Simulation summary

According to r²SCAN, NiIr4Si2 [R-3m] has a calculated energy gap of 0.0 eV.

At the GGA-PBEsol level, HfSiSe4 [I4_1/amd] (remark: doubtful) shows a static relative permittivity of 19.

At the B1WC level, VLiTe2 [P6_3/mmc] ((0001) biaxial strain, ε = -1%) shows a calculated energy gap of 1.1 eV.

According to HSE, ZrSi2 [Cmcm] (at 12 GPa) has a D(E) averaged from about 0.2 eV below to about 0.2 eV above EF of 0.168 states/eV per atom.